Compound & Space group & Method & Energy of formation [eV/atom] \\
\hline
Ca4Fe4P4C3N & I4mm & r2SCAN meta-GGA & -0.49 \\